Simulation summary

Ca2ScPt7P3 in I-4m2, neutral P vacancy (4-fold site), 26-atom cell, from the pure elements
functional: GGA-PBEsol
E_f: 3.27 eV

tetragonal Sr2Pt4Zn3Ga in P-4m2, V(Pt)⁰ center (site 1 of 3), 30-site supercell, all Δμ = 0 relative to the elemental phases
functional: PET-MAD-S 1.6 (machine-learned potential)
E_f: 1.42 eV

Sc2InS4 in I41/amd, neutral In vacancy, 28-atom cell, from the pure elements
functional: r²SCAN
E_f: -0.67 eV

monoclinic Tl2PbZrS4 in C2/c, Tl(Zr)⁰ center, 32-site supercell, all Δμ = 0 relative to the elemental phases
functional: MACE-MPA-0 (machine-learned potential)
E_f: 4.73 eV

tetragonal BaZnIn6 in P4/mmm, V(In)⁰ center (next to 5 In), 32-site supercell, all Δμ = 0 relative to the elemental phases
functional: r²SCAN+rVV10
E_f: 0.39 eV

orthorhombic BaSi in Pnma, V(Ba)⁰ center, silicon-rich, 32 atoms/cell
functional: r²SCAN-L
remark: doubtful: it includes the strain energy of another functional's geometry
E_f: 0.96 eV

rhombohedral Rb2MnHgCl6 in R-3, V(Rb)⁰ center, 30-site supercell, all Δμ = 0 relative to the elemental phases
functional: GGA-PBEsol
remark: not the ground state
E_f: 3.70 eV

CdHgZnTe3 in P3m1, neutral Te vacancy (site 1 of 6), 36-atom cell, from the pure elements
functional: r²SCAN+rVV10+SOC
remark: doubtful: it includes the strain energy of another functional's geometry
E_f: 2.12 eV

Ni2CuAl3 in P21/m, neutral Cu-on-Ni antisite (site 2 of 2), 24-atom cell, from the pure elements
functional: r²SCAN+rVV10
E_f: 0.92 eV

UAu2Al2 in Cmme, neutral Au-on-U antisite, 30-atom cell, from the pure elements
functional: MS1
remark: not the ground state; doubtful: it includes the strain energy of another functional's geometry
E_f: -0.07 eV

cubic YNi4In in F-43m, V(In)⁰ center, 24-site supercell, all Δμ = 0 relative to the elemental phases
functional: HSE
remark: doubtful: it includes the strain energy of another functional's geometry
E_f: 1.57 eV

cubic SrLaCoH6 in F-43m, V(Co)⁰ center, 36-site supercell, all Δμ = 0 relative to the elemental phases
functional: HSE
remark: doubtful: it includes the strain energy of another functional's geometry
E_f: 1.99 eV

rhombohedral CaSiF6 in R-3, V(Si)⁰ center, 32-site supercell, all Δμ = 0 relative to the elemental phases
functional: GGA-PBEsol
E_f: 20.69 eV

orthorhombic ordered Hg0.25Zn0.75Se0.25Te0.75 in Amm2, V(Zn)⁰ center (next to 2 Se and 2 Te), 32-site supercell, all Δμ = 0 relative to the elemental phases
functional: HSE
remark: doubtful: it includes the strain energy of another functional's geometry
E_f: 2.64 eV

cubic NbV4In in F-43m, neutral vanadium-on-Nb antisite, 24-site supercell, all Δμ = 0 relative to the elemental phases
functional: r²SCAN-L
E_f: 0.69 eV

La2Pt2SbP in P3m1, neutral Sb vacancy, 24-atom cell, from the pure elements
functional: PET-OMAD-S (machine-learned potential)
E_f: 1.38 eV